amorphous indium zinc oxide with an atomic In:Zn ratio of 5:1, no defects introduced by r²SCAN (remark: such values missed their lab check; a learned potential made the glass) -> mean size of the quadrupole coupling C_Q of ¹⁷O (mean over 7 quenched samples) 2.94 MHz, mean size of the quadrupole coupling C_Q of ¹⁷O (lowest of 7 quenched samples) 2.85 MHz, mean size of the quadrupole coupling C_Q of ¹⁷O (highest of 7 quenched samples) 3.03 MHz, scatter (1σ) of the mean size of the quadrupole coupling C_Q of ¹⁷O (over 7 quenched samples) 0.07 MHz, mean size of the quadrupole coupling C_Q of ⁶⁷Zn (mean over 7 quenched samples) 20.6 MHz, mean size of the quadrupole coupling C_Q of ⁶⁷Zn (lowest of 7 quenched samples) 18.2 MHz
amorphous indium gallium oxide with an atomic In:Ga ratio of 1:2, 108 O atoms, pristine, quenched model 8 by HSE06 on r²SCAN geometries (remark: such values missed their lab check; a learned potential made the glass) -> mean size of the quadrupole coupling C_Q of ¹⁷O (over all) 5.00 MHz, mean size of the quadrupole coupling C_Q of ¹⁷O (over the 3 bonded to 2 metals) 4.86 MHz, mean size of the quadrupole coupling C_Q of ¹⁷O (over the 87 bonded to 3 metals) 5.41 MHz, mean size of the quadrupole coupling C_Q of ¹⁷O (over the 18 bonded to 4 metals) 3.04 MHz
amorphous In-Ga-Zn-O (In:Ga:Zn = 1:3:2), no defects introduced by HSE06 on r²SCAN geometries (remark: such values missed their lab check; a learned potential made the glass) -> mean size of the quadrupole coupling C_Q of ¹⁷O (mean over 8 quenched samples) 4.35 MHz, mean size of the quadrupole coupling C_Q of ¹⁷O (lowest of 8 quenched samples) 4.05 MHz, mean size of the quadrupole coupling C_Q of ¹⁷O (highest of 8 quenched samples) 4.60 MHz, scatter (1σ) of the mean size of the quadrupole coupling C_Q of ¹⁷O (over 8 quenched samples) 0.16 MHz, mean size of the quadrupole coupling C_Q of ⁶⁷Zn (mean over 8 quenched samples) 22.3 MHz, mean size of the quadrupole coupling C_Q of ⁶⁷Zn (lowest of 8 quenched samples) 20.6 MHz
amorphous indium gallium oxide with an atomic In:Ga ratio of 3:1, no defects introduced by r²SCAN with semicore states (remark: such values missed their lab check; a learned potential made the glass) -> mean size of the quadrupole coupling C_Q of ¹⁷O (mean over 8 quenched samples) 3.46 MHz, mean size of the quadrupole coupling C_Q of ¹⁷O (lowest of 8 quenched samples) 3.13 MHz, mean size of the quadrupole coupling C_Q of ¹⁷O (highest of 8 quenched samples) 3.67 MHz, scatter (1σ) of the mean size of the quadrupole coupling C_Q of ¹⁷O (over 8 quenched samples) 0.18 MHz, mean size of the quadrupole coupling C_Q of ⁷¹Ga (mean over 8 quenched samples) 17.5 MHz, mean size of the quadrupole coupling C_Q of ⁷¹Ga (lowest of 8 quenched samples) 15.7 MHz
amorphous In-Ga-Zn-O (In:Ga:Zn = 4:1:1), 102 O atoms, pristine, quenched model 7 by HSE06 on r²SCAN geometries (remark: such values missed their lab check; a learned potential made the glass) -> mean size of the quadrupole coupling C_Q of ¹⁷O (over all) 3.76 MHz, mean size of the quadrupole coupling C_Q of ¹⁷O (over the 45 bonded to 3 metals) 5.01 MHz, mean size of the quadrupole coupling C_Q of ¹⁷O (over the 57 bonded to 4 metals) 2.77 MHz